reaction cyclo[C(CHC)CHCHCHCH]* → CHCHCHC(CH)CHC* on Ru(0001) precovered with 2.0 CN per nm², 1.02 nm² surface supercell
functional: rev-vdW-DF2
remark: not checked against measurements
ΔEr (each adsorbed species calculated separately): 0.48 eV